- hexagonal Y₂ScAl₆ intermetallic (space group P6/mmm), at the lattice parameters of Y₂ScGa₆: LDA (VWN) (remark: doubtful) electronic density of states near the Fermi level (within about 0.2 eV) 0.548 states/eV per atom
- tetragonal VMo₂B₂ (vanadium molybdenum boride) (space group P4/mbm): PET-OMAD-S (machine-learned potential) (remark: without LO-TO splitting) maximum zone-center phonon frequency (no LO-TO splitting) 672 cm^-1
- WPtCu (space group P4/nmm): DFT-HSE06 electronic density of states near the Fermi level (within about 0.2 eV) 0.355 states/eV per atom
- tetragonal Pb₂CdSSe₂ (space group I4mm): DFT-r2SCAN heat of formation -0.66 eV per atom
- Ti2Li (space group I4/mmm): PET-OMAD-S (machine-learned potential) (remark: without LO-TO splitting) maximum zone-center phonon frequency (no LO-TO splitting) 328 cm^-1
- tetragonal calcium tungsten oxide: DFT-HSE06 calculated energy gap 5.83 eV
- orthorhombic PtNiSi₂ (platinum nickel silicide) (space group Pmn2₁): DFT-HSE06 calculated energy gap 0.00 eV
- tetragonal ordered In₀.₅Ga₀.₅Sb (space group P-4m2), (3+3) SL: DFT-HSE06 calculated energy gap 0.44 eV [lab value: In0.5Ga0.5Sb (alloy, F-43m): band gap 0.43 eV]
- tetragonal BaCaW₂S₈ (barium calcium tungsten sulfide) (space group I-4): DFT-r2SCAN heat of formation -1.16 eV per atom
- BaCa3Se4 (space group P4/mmm), at 6 GPa: DFT-HSE06 calculated energy gap 2.57 eV
- monoclinic MgZrSiO₅ (space group Cc): DFT-r2SCAN lowest ω_opt(Γ) (< 0 if imaginary) 100.6 cm^-1, average high-frequency dielectric constant 3.286, isotropically averaged refractive index n(λ → ∞) 1.813
- orthorhombic Cu₂In₄SbPSe₄ (space group C222): N12-SX calculated energy gap 0.44 eV
- trigonal ordered Hg₀.₂₅Zn₀.₇₅Se (space group P3m1): Stillinger-Weber (force field) V/N 24.0 Å³/atom
- orthorhombic InB₄P₅ (space group Imm2): SevenNet-0 (machine-learned potential) lowest ω_opt(Γ) (< 0 if imaginary) 74.33 cm^-1
- rhombohedral Li₂NbPO₆ (space group R-3): DFT-PBEsol calculated minimum vertical band gap 3.344 eV
- monoclinic CaH₄Se₂Br₂ (space group C2/m): TASK direction-averaged hole mass mh (harmonic mean) 1.734 m_0